Mn2PCl [R-3m], at p = 4.5 GPa by PBE+U → calculated Eg 1.89 eV
ordered GaAs0.25Sb0.75 [Amm2], -0.5% uniaxial strain parallel to [010] by SevenNet-0+D3(BJ) (machine-learned potential) → average volume per atom 27.1 Å3/atom
ordered MoS1.75Se0.25 [P3m1], ε_biax = -1% in the (0001) plane by GFN1-xTB (tight binding) (remark: doubtful: it relaxed to a cell whose proportions differ from the given one's by over 8%) → average volume per atom 17.9 Å3/atom
In2AlP2As [Imm2] by r2SCAN meta-GGA → mass per unit volume 4.419 g/cm³, ⟨dNN⟩ 2.444 angstrom, cell parameter a 4.121 angstrom, lattice parameter b 12.31 angstrom, unit-cell parameter c 5.829 angstrom, Al-site bond length averaged over the 4 nearest neighbours 2.417 angstrom